isolated Mo adatom on 2 ML of pseudomorphic Cu on Rh(111) | transition-state theory on r2SCAN+rVV10 with PBEsol's prefactor (remark: not checked against measurements; the adatom is metastable, as it's lower once it enters or rearranges the surface; the program warned about an electronic state; functionals disagree on its spin; the slab's magnetism may be an artefact; the added element's arrangement is assumed; only a scale, as the barrier is under 3 kT) | Γ_hop per path in the easiest direction at 25 °C: 4.2e+12 s⁻¹ | Γ_hop per path in the easiest direction at 100 °C: 4.6e+12 s⁻¹
reaction AlH(Cp)* → AlH* + (Cp)* on Al-terminated D023-ZrAl3(110) | r2SCAN+rVV10//rev-vdW-DF2 (remark: this method puts whole depositions too far uphill) | ΔrE for separately adsorbed species: 0.18 eV
Ir(111) with a quarter monolayer of O adsorbed at fcc hollows in a (2×2) pattern, F atom (in C4F5; bonded to C; F-C 1.37 Å; one of 4 alike) of reacted hexafluorobutadiene (split into F (on Ir) and C4F5 (on Ir and O)), coverage 0.98 per nm² | PBEsol ΔSCF on r2SCAN+rVV10 geometries (remark: not checked against measurements; other products may be lower) | core-level F 1s binding-energy shift (relative to F bonded to C in gaseous C4F6, a weighted mean over 6 such atoms, after adding the adsorbate-free surface's work function): -3.25 eV
α-aluminium oxide [R-3c, no. 167], complex formed by Hf incorporated on the Al sublattice and F incorporated on the O sublattice (Hf_Al–F_O), charge -1, spin 1/2, about C1 symmetry, nucleus: Al with 1 F at 1.76 Å and 5 O at 1.93 to 2.01 Å, 3.01 Å from the atom with the most spin | DFT-HSE06 (remark: the isotropic part lacks core polarization) | isotropic hyperfine parameter a for ²⁷Al: 67.2 MHz | axial part b of the aluminum-27 hyperfine interaction (A∥ = A_iso + 2b): 6.04 MHz
NO/Si(111):Cl, with each top-layer Si bonded to a single Cl, coverage 0.87 per nm², intact | HSE06-D3//r2SCAN+rVV10 (remark: not checked against measurements; the gap nearly closes, so it's sensitive to the cell and method; at best metastable, as a reacted form is lower in r2SCAN+rVV10) | binding energy to the surface (negative if bound): -0.09 eV
antiparallel bilayer of GaSe-type InS sliding from AbbA BaaB to AbbA CbbC stacking, sites lettered from the bottom, anions in capitals | DFT (LDA) (remark: not checked against measurements; the LDA lacks long-range dispersion) | interlayer binding energy (in AbbA CbbC stacking): 9.55 meV/Å²
monoclinic hafnium dioxide, complex formed by Sr incorporated on the Hf sublattice and S incorporated on the O sublattice (Sr_Hf–S_O), charge +1, spin 1/2, on the O site with 3 Hf at a mean 2.08 Å, about C1 symmetry, nucleus: Sr with 6 O at 2.25 to 2.51 Å and 1 S at 2.74 Å, part of the defect, 2.74 Å from the atom with the most spin | DFT-HSE06 (remark: this charge is never the stable one; the isotropic part lacks core polarization) | ⁸⁷Sr A-tensor principal component with the smallest absolute value: 1.57 MHz | ⁸⁷Sr hyperfine principal value A2 (ordered by magnitude): 1.74 MHz | ⁸⁷Sr principal hyperfine coupling constant of largest magnitude: -4.80 MHz
metathesis reaction ReCl5(g) + SiH3N(CH3)2(g) → Re(N(CH3)2)Cl4(g) + SiH3Cl(g) | ωB97X-D3(BJ) | ΔSr(T = 298 K, P = 1 bar): -2.5 J/(mol K) | vibrational zero-point term in ΔrH: 0.7 kJ/mol
V_O centre in the near-interface region of the SiO2/4H-SiC(1-100) system, 0.4 Å into the amorphous SiO2 from interface 1, at a site bonded to 2 Si, Fermi level at the VBM of 4H-SiC, against O2 molecules | DFT-HSE06 (remark: one site in one model; not checked against measurements) | E_form(q = +2): 4.53 eV | E_form(q = +1): 5.18 eV | E_form(q = 0): 5.29 eV
vacuum-separated Hf0.5Zr0.5O2 (111) slab containing 6 cation planes and constructed from the non-centrosymmetric orthorhombic structure (space group Pca2_1), polar axis c, Hf and Zr in alternate planes, with 1 × (OH⁻ added on the positive face and H⁺ added on the negative face), doped with 2 Gd for Hf and 1 O vacancy per 45 Å² cell, dopants in the middle layers | r2SCAN+rVV10 (remark: not checked against measurements; the doped film is only metastable) | energy of solution of bixbyite Gd2O3 with formation of monoclinic HfO2: 0.241 eV per Gd
SiClN(CH3)2 adsorbed on Co/Si-terminated CoSi2(110) | rev-vdW-DF2 | shortest N–Si bond length between adsorbate and surface: 2.01 Å | shortest Si–Co bond length between adsorbate and surface: 2.35 Å | shortest silicon-silicon bond from adsorbate to surface: 2.54 Å | maximum C-N bond length within the adsorbate: 1.50 Å | intramolecular N–Si bond length of the adsorbed species: 1.97 Å | intramolecular Si–Cl bond length of the adsorbed species: 2.10 Å
amorphous In-Ga-Zn oxide (In:Ga:Zn = 2:1:3), O atom (bonded to 1 In and 3 Zn; 2.76 Å from the defect) at an O vacancy holding one H (charge +1; as H on metal; the missing O was bonded to 3 In and 1 Zn; nearest metals In at 2.0 Å, In at 2.1 Å, Zn at 2.5 Å, In at 2.6 Å and Zn at 3.2 Å) | DFT-r2SCAN (remark: such values missed their lab check; a learned potential made the glass) | ¹⁷O NMR quadrupolar coupling parameter C_Q: -1.12 MHz | asymmetry parameter η of the electric field gradient tensor: 0.12
amorphous HfO2/amorphous InGa3Zn2O8 heterostructure, Hf atom (bonded to 6 O at 2.01 to 2.25 Å and 1 F at 2.20 Å; bonded to the added F; 0.2 Å into the amorphous HfO2 from the interface) at an O vacancy with added 2 F (charge +2; 1.5 Å into the amorphous HfO2 from the interface) in a stack | PBEsol ΔSCF on HSE06 geometries (remark: atoms' shifts narrowly missed their lab check; one small model of the interface; includes a wider rearrangement of the stack; the frozen core made Hf's shifts 21% too large in test molecules) | Hf 4f core-level shift with respect to the mean binding energy in the interior of a-HfO2 without the defect: -0.10 eV | initial-state part of ΔEB(Hf 4f) w.r.t. the mean EB of interior sites in amorphous HfO2 with the defect absent: -0.17 eV | final-state shift ΔEFS(Hf 4f) vs. the mean line inside a-HfO2 without the defect: 0.07 eV
reaction Ru(chd)(CO)3* → Ru(CO)3* + chd* on Al-terminated RuAl(100) precovered with 1.9 CH3CH(CH2)CH3 per nm², 1.61 nm² cell, chd: 1,3-cyclohexadiene | RPBE//rev-vdW-DF2 (remark: a lower path may have been missed; DFT didn't follow the whole path; the reactant is unbound in this method, so this means little) | activation barrier relative to the adsorbed reactant: 0.70 eV
4H-SiC (11-20), clean, C atom (in CH3; bonded to 3 H, and to Si of the surface) of reacted InMe3 (split into CH3In (on C and Si), CH3 (on Si) and CH3 (on C)), coverage 0.93 per nm² | HSE06 ΔSCF on r2SCAN+rVV10 geometries (remark: its lab check passed, but had no case like this; other products may be lower) | BE(C 1s) relative to E_vac of the surface prior to adsorption (single-line experimental calibration): 288.70 eV | C 1s CLS relative to the substrate component: 0.80 eV
tetragonal (P42/nmc) ZrO2:Be with Be at a cation-site fraction of 3.12% and compensating V_O at an O-site fraction of 1.56%, clamped to the polar phase's (111) plane at -2% biaxial strain, in its own lowest orientation, one quasi-random Zr31BeO63 cell | HSE06 on r2SCAN+rVV10 geometries (remark: the same calculation in r2SCAN+rVV10 missed its lab check) | energy relative to the polar orthorhombic Pca2_1 film: -24.8 meV per formula unit
splitting of surface-bound BH2OCH(CH2N(CH3)2)(CH3) into surface-bound BHOCH(CH2N(CH3)2)(CH3) and one hydrogen adatom on the (111) face of nickel | r2SCAN+rVV10//rev-vdW-DF2 (remark: the same calculation in rev-vdW-DF2 missed its lab check; a lower, chelated state may have been missed) | activation barrier relative to the adsorbed reactant: 0.04 eV
transfer of one hydrogen atom from Ni(CH2CHCH2)2* to the surface, leaving Ni(CH2CHCH2)(CH2CHCH)*, on I-modified NiSi(111) (Ni/Si-terminated, 5.2 preadsorbed I/nm²), 1.16 nm² cell | harmonic transition-state theory on RPBE//rev-vdW-DF2 (remark: the layer rearranges into a higher form than its reference, and a lower one may exist; may be too fast, as any rise to the separated fragments isn't counted; the reactant is unbound in this method, so this means little) | log10 of the forward rate coefficient in s⁻¹ at 200 °C: 3.8 | log10 of the forward rate coefficient in s⁻¹ at 300 °C: 5.5 | log10 of the forward rate coefficient in s⁻¹ at 400 °C: 6.7
bimolecular gas-phase exchange ReF6 + AlH3 → ReHF5 + AlH2F | transition-state theory with Eckart tunneling on r2SCAN-D4//ωB97X-D3(BJ) (remark: not checked against measurements; overstated, as the saddle lies below the reactants; strong spin-orbit coupling is left out) | log₁₀ of the second-order rate constant (cm³ molecule⁻¹ s⁻¹) in the infinite-pressure limit at 100 °C: -11.5 | log₁₀ of the second-order rate constant (cm³ molecule⁻¹ s⁻¹) in the infinite-pressure limit at 200 °C: -11.9 | log₁₀ of the second-order rate constant (cm³ molecule⁻¹ s⁻¹) in the infinite-pressure limit at 300 °C: -12.1 | log₁₀ of the second-order rate constant (cm³ molecule⁻¹ s⁻¹) in the infinite-pressure limit at 400 °C: -12.2
N on Si's site with added H near the interface of SiO2 on Si(001) (model 3), 0.8 Å into the amorphous SiO2 from interface 1 | DFT-HSE06 (remark: one site in one model; the passivant doesn't stay bonded at the defect; its depth differs with its charge; this method missed its lab check) | isotropic hyperfine coupling constant A_iso of the 29Si nucleus with the most spin density, charge state +1: -267.2 MHz
Ru (ruthenium metal) [P63/mmc, no. 194], Sn randomly substituted for Ru, 3.1 per 100 lattice sites | DFT-PBEsol | volumetric mass density: 12.6 g/cm³ | volume change relative to the perfect crystal with the same number of lattice sites (uncertainty at least 0.5 percentage points): 1.4 %
Hf0.5Zr0.5O2:Ba (Pca2₁, 6.25% cation-site substitution, 3.12% of O sites vacant for charge balance), (001) film at +2% biaxial strain, one quasi-random Hf15Zr15Ba2O62 cell, uniform polarization reversal with oxygen crossing the cation planes, through Pbcm | r2SCAN+rVV10 (remark: not checked against measurements) | polarization switching barrier: 132.9 meV per formula unit | E_reversed − E_initial (dopants fixed in place): 0.7 meV per formula unit | spontaneous polarisation along c, taken as half the switched charge: 64.2 μC cm⁻²
gaseous LaH2(OH), name: dihydrido(hydroxo)lanthanum | binary-encounter-Bethe (BEB) theory on G0W0 levels//ωB97X-D3(BJ) (remark: not checked against measurements) | maximum total electron-impact ionization cross section: 9.76 Å² | electron energy at the ionization cross section maximum: 63 eV
Nd-doped antipolar orthorhombic Pbca ZrO2 with 6.25% Nd on the cation sites and 1.56% charge-compensating O vacancies on the O sites, clamped to the polar phase's (111) plane at +2% biaxial strain, in its own lowest orientation, one quasi-random Zr30Nd2O63 cell | HSE06 on r2SCAN+rVV10 geometries (remark: not checked against measurements; 4f levels left out) | offset of the highest occupied level from that of the polar Pca2_1 film, aligned at the anions: -0.07 eV | lowest unoccupied level relative to that of the polar Pca21 film, aligned at the anions: 0.26 eV
magnesium cadmium telluride (Mg3CdTe4) [P-43m, no. 215], Pt incorporated on the Mg sublattice (Pt_Mg), an ordered alloy, with the pure elements as reservoirs | rev-vdW-DF2 with HSE06 band edges (remark: not checked against measurements) | formation energy (EF = Eg/2): 3.34 eV | ground-state defect charge for EF − EV = Eg/2: 0.00 e
anatase polymorph of TiO2 with substitution of 1 Ti by V and 1 O by N in every 16 formula units, lowest arrangement found, stress-free | r2SCAN+rVV10 (remark: this method missed its lab check; these methods wrongly put other TiO2 phases below rutile) | E_rel (rutile reference): 0.2 meV per formula unit
hexagonal boron nitride, complex formed by a vacant N site and Be incorporated on the B sublattice (Vac_N–Be_B), at the measured lattice, charge +1, spin 1/2, about Cs symmetry, nucleus: Be with 3 N at 1.56 to 1.92 Å, part of the defect, 3.0 Å from the atom with the most spin | r2SCAN on HSE06 geometries (remark: this charge is never the stable one) | ⁹Be Fermi contact parameter: 2.52 MHz | dipolar hyperfine coupling constant T of ⁹Be (A∥ = a_iso + 2T): -0.75 MHz | net spin within the atom's Voronoi cell: 0.052 electrons
reaction CoCp(CO)2(g) + 1/2 CH3OH(g) → Co(s) + CpH(g) + 1/2 HCHO(g) + 2 CO(g) | r2SCAN+rVV10//rev-vdW-DF2 (remark: this method missed its lab check, putting depositions too far uphill) | electronic energy of reaction: 2.35 eV | thermodynamic driving force as ΔG of reaction at 200 °C, each gas at 1 bar: 0.76 eV | thermodynamic driving force as ΔG of reaction at 300 °C, each gas at 1 bar: 0.47 eV | thermodynamic driving force as ΔG of reaction at 400 °C, each gas at 1 bar: 0.19 eV
diffusion of the pair of substitutional S and a vacancy on Si sites along the (103)[010] symmetric tilt grain boundary in C11b MoSi2 | DFT-PBEsol (remark: not checked against measurements) | migration barrier Em, [010] direction: 1.92 eV | migration barrier Em, [-301] direction: 2.39 eV | minimum migration barrier over directions, relative to the bulk value: 0.80 eV | migration barrier in the easiest direction minus the bulk's, plus the segregation energy: -0.52 eV
tantalum aluminum carbide (Ta2AlC) [P63/mmc, no. 194], In diffusing by the vacancy mechanism, on Al's site, paired with a vacancy of Al | RPBE on r2SCAN geometries (remark: the same calculation in r2SCAN missed its lab check; diffusion in real samples may be far faster) | Q with thermal equilibrium vacancies (relative to bulk Al): 3.23 eV
zinc blende SiGe, Pt incorporated on the Si sublattice (Pt_Si), an ordered alloy, charge +1, spin 1/2, about C3v symmetry, nucleus: Ge with 4 Si at 2.40 to 2.41 Å, 6.12 Å from the atom with the most spin, mean of 3 alike | r2SCAN on HSE06 geometries (remark: sensitive to the k-mesh; the isotropic part lacks core polarization) | ⁷³Ge isotropic HF parameter a: -4.99 MHz | anisotropic ⁷³Ge hyperfine coupling constant b (A∥ = a + 2b): -0.91 MHz
aqueous-phase reaction of OH⁻/N(CH3)4⁺ with the low-k OSG model cluster Si(CH3)(OH)2–OSi(OH)3 that breaks the Si–O bond, 3 further explicit waters, etchant at 1 mol/L, its parts already together, associative path | ωB97M-V/C-PCM//B3LYP-D4 (remark: this method missed its lab check; the change with temperature is unreliable) | base-10 logarithm of the per-bond Eyring rate in s⁻¹ at 80 °C and a pre-associated etchant concentration of 1 mol L⁻¹: 2.8